First-principles data

gaseous IrI(CO)⁺, doublet, cation of: carbonyliodoiridium by ωB97X-D3(BJ) => zero-point energy 0.252 eV
amorphous Ga2O3, Ga atom (bonded to 4 O at 1.78 to 1.88 Å), defect-free, quenched sample 3 by HSE06 on r2SCAN geometries (remark: such values missed their lab check; a learned potential made the glass; the sign means little, as η is near 1) => gallium-71 quadrupolar coupling C_Q 17.6 MHz
Si-terminated NbSi2(10-12) surface with one Si atom at 1.9 Å depth replaced by Sb by RPBE on rescaled rev-vdW-DF2 geometries (remark: the same calculation in rev-vdW-DF2 missed its lab check on pure metals) => reaction energy of Sb-for-Si substitution by SbH3 gas, with 3/2 H2(g) and solid Si as by-products 0.35 eV, segregation energy ΔE_seg referenced to a like site 4.1 Å beneath the surface (negative values favour this site) -0.08 eV
Al3Cu2 (P-3m1, No. 164), Al vacancy (VAl) by r²SCAN (remark: not checked against measurements; its lowest form is Cu vacancy plus Cu on Al's site) => ΔV_m (c axis) 7.5 Å3, harmonic TST attempt frequency (Vineyard) for hops along c 1.6 THz, unstable-mode frequency (magnitude) at the saddle point for diffusion along [001] 3.2 THz
GaN with dual cation substitution by Ca (16.7%) and Zr (16.7%) in the layered-hexagonal (h-BN-type) phase, layers held planar, stress-free, one quasi-random Ga32Ca8Zr8N48 cell by LDA (remark: not checked against measurements) => a-axis lattice parameter 3.474 angstrom, unit-cell parameter c 4.622 angstrom
CH2N on the Mo/Si-terminated (110) surface of tetragonal MoSi2 by rev-vdW-DF2 (remark: this method missed its lab check) => formation energy E_f with respect to gaseous CH4, NH3 and H2 0.44 eV
a 6-atom Ag cluster on Si(111), with one CH3 on each top Si atom, lowest form found, unreacted with the surface by r2SCAN+rVV10 (remark: this method missed its lab check; the program warned about an electronic state) => E_(N−1) + E_1 − E_N (adsorbed clusters and isolated adatom) 2.35 eV
alpha-aluminium oxide, Pt dopant on an Al site (PtAl), charge -3, atom: Pt with 3 O at 1.96 to 2.37 Å and 1 Al at 2.42 Å, part of the defect by PBEsol ΔSCF on r2SCAN geometries (remark: such values missed their lab check, which had only other elements) => Pt 4f core-level shift with respect to Pt_Al in the +1 charge state -7.41 eV